CrFeZr in Amm2 | r2SCAN | formation energy 0.02 eV/atom
Ag₂Cs₂S₄Th in C2/m | r2SCAN+rVV10 shifted to the HSE06 gap | calculated onset above band gap 0.53 eV | onset of direct absorption at 10 per μm 3.78 eV | direct absorption at 589 nm 0.00 per μm | efficiency of an ideal solar cell 0.5 μm thick by direct absorption 4.8 %
Ca3Hf3WN8 in R-3m | HSE06 | calculated least direct gap 1.36 eV | calculated band gap with spin-orbit coupling 1.30 eV | calculated least direct gap with spin-orbit coupling 1.30 eV
Ca2LaPt in Pnma | r2SCAN | site moments (La) 0.08 μB
B₆Pr₂Re₃ in C2/c | r2SCAN | states at Fermi level with spin-orbit coupling 0.39 per eV per atom
CTiZr in C2/m | r2SCAN | interband ε2 (3 eV) 10 | interband ε2 (5 eV) 10
AcBaF₈K₂ in I4̄m2 | r2SCAN | net spin moment (with spin-orbit coupling) 0.94 μB per formula unit
MgO₆WZr in P4₂nm | r2SCAN shifted to the HSE06 gap | refractive index at 589 nm (across c) 2.22 | refractive index at 589 nm (along c) 2.29